{"formula": "BaSrMoWO8", "sg": "I-4", "xc": "HSE", "calculated band gap [eV]": 5.52}
{"formula": "HInO2", "sg": "Pnnm", "case": "on the lattice of HGaO2", "observed": "unstrained HInO2 (phase not stated): band gap = 3.7 eV", "xc": "r²SCAN", "calculated band gap [eV]": 4.22}
{"formula": "orthorhombic Sr₂SnS₄", "sg": "Ama2, no. 40", "case": "+2.4% (010) biaxial strain", "xc": "HSE06@PBE", "calculated band gap [eV]": 3.39}
{"formula": "GeSi7", "sg": "Cm", "case": "+2.4% biaxial strain in the (001) plane", "xc": "GGA-PBEsol", "remark": "doubtful: the gap is so narrow that the bands may be crossed or inverted", "calculated band gap [eV]": 0.11}
{"formula": "zinc blende SiGe", "observed": "Si0.5Ge0.5 (alloy, amorphous): optical gap = 1.45 eV (film, hydrogenated a-Si,Ge:H, about 50 at.% Ge, glow discharge, Tauc plot)", "xc": "GW (G₀W₀@PBEsol)", "calculated band gap [eV]": 0.93}
{"formula": "antifluorite dipotassium oxide", "sg": "Fm3̄m, no. 225", "xc": "PBE0", "calculated band gap [eV]": 3.65}
{"formula": "EuGeN2", "sg": "P3m1", "case": "+1.2% uniaxial strain along [1-100]", "xc": "GGA-PBEsol", "calculated band gap [eV]": 0.00}
{"formula": "BCT-zinc oxide", "observed": "ZnO (wurtzite, P63mc): band gap = 3.2 eV", "xc": "LDA", "calculated band gap [eV]": 0.73}
{"formula": "MoTiSe₄", "case": "2D form", "xc": "AM05", "calculated band gap [eV]": 0.00}
{"formula": "tetragonal ZrSi₅N₈", "sg": "I4̄, no. 82", "case": "+1.5% (001) biaxial strain", "xc": "HSE06@PBE", "remark": "doubtful: the step to a band edge, which was taken from another method's bands, may not hold here", "calculated band gap [eV]": 4.66}
{"formula": "orthorhombic Sb₂GaP₃", "sg": "Imm2, no. 44", "case": "lattice parameters set to In₂GaP₃ values", "xc": "GGA-PBE", "calculated band gap [eV]": 0.00}
{"formula": "orthorhombic PbZnSSe", "sg": "Pmm2, no. 25", "xc": "PBE0@PBE", "calculated band gap [eV]": 1.75}
{"formula": "cubic Pb₂LuNbO₆", "sg": "Fm3̄m, no. 225", "xc": "PBE0", "calculated band gap [eV]": 4.53}
{"formula": "monoclinic SnGeTe₂", "sg": "C2/m, no. 12", "case": "C2/m configuration", "xc": "SCAN", "calculated band gap [eV]": 0.00}
{"formula": "orthorhombic SnSiO₄", "sg": "Cmmm, no. 65", "xc": "LDA (VWN)", "calculated band gap [eV]": 2.06}
{"formula": "monoclinic TaNbO₅", "sg": "Pm, no. 6", "case": "+2% [001] uniaxial strain, lateral dimensions fixed", "xc": "HSEsol", "calculated band gap [eV]": 3.45}